Within GGA-PBE, Ag2AuKO2 in Imm2, no. 44 is found to have a mass per unit volume of 6.445 g/cm³, a mean nearest-neighbour (NN) spacing of 2.214 Å, an a-axis length of 4.106 Å, a unit cell dimension b of 4.928 Å, a unit cell dimension c of 12.32 Å and an average first-shell bond length around the Ag site of 2.378 Å.

Within GGA-PBEsol, B1 BrNa (under biaxial strain of -3.6% in the (001) plane) is found to have a mass per unit volume of 3.463 g/cm³, a mean nearest-neighbour (NN) spacing of 2.860 Å, a shortest Na–neighbor distance in the first coordination shell of 2.860 Å, a longest center-to-vertex distance in the Na coordination polyhedron of 3.015 Å and a relative change in the (001) interplanar spacing of 1.627 %. Experiment gives unstrained BrNa (rock salt, Fm-3m) a density of 3.203 g/cm³ (298 K, X-ray density).

Co6Ta7 in R-3m, no. 166 was studied in GGA-PBEsol, where its mass per unit volume equals 14.87 g/cm³, its mean nearest-neighbour (NN) spacing equals 2.532 Å, its a-axis length equals 4.909 Å, its unit cell dimension c equals 26.00 Å and its average first-shell bond length around the Ta site equals 2.816 Å.

LiMnO2 in R3m, no. 160 was studied in GGA-PBE (remark: not the ground state), where its mass per unit volume equals 4.039 g/cm³, its mean nearest-neighbour (NN) spacing equals 2.060 Å, its a-axis length equals 2.958 Å, its unit cell dimension c equals 15.28 Å and its average nearest-neighbor distance at the 6-coordinate Mn site equals 2.040 Å. In experiments on LiMnO2 (orthorhombic, Pmmn), the density is 4.2 g/cm³.